Simulation summary

compound & symmetry & method & result \\
\hline
NiPd$_{2}$Si & Cmcm, #63 & r2SCAN meta-GGA & Pd 4d projected DOS at the Fermi level (states/eV per Pd atom) 0.21; Ni 3d projected DOS at the Fermi level (states/eV per Ni atom) 0.69; Si 3p projected DOS at the Fermi level (states/eV per Si atom) 0.29 \\
Al$_{3}$Ag$_{4}$MgLa$_{2}$ & P$\bar{4}$m2, #115 & r2SCAN meta-GGA & La 5d projected DOS at the Fermi level (states/eV per La atom) 1.39; La 4f projected DOS at the Fermi level (states/eV per La atom) 0.091; Ag 4d projected DOS at the Fermi level (states/eV per Ag atom) 0.078; Al 3p projected DOS at the Fermi level (states/eV per Al atom) 0.73 \\
In$_{3}$ZnSc$_{12}$ & P4/mmm, #123 & r2SCAN meta-GGA & Sc 3d projected DOS at the Fermi level (states/eV per Sc atom) 0.82; Zn 3d projected DOS at the Fermi level (states/eV per Zn atom) 0.014; In 5s projected DOS at the Fermi level (states/eV per In atom) 0.004; In 5p projected DOS at the Fermi level (states/eV per In atom) 0.16 \\
In$_{3}$Ag$_{5}$ & Cmmm, #65 & r2SCAN meta-GGA & Ag 4d projected DOS at the Fermi level (states/eV per Ag atom) 0.052; In 5s projected DOS at the Fermi level (states/eV per In atom) 0.14; In 5p projected DOS at the Fermi level (states/eV per In atom) 0.41 \\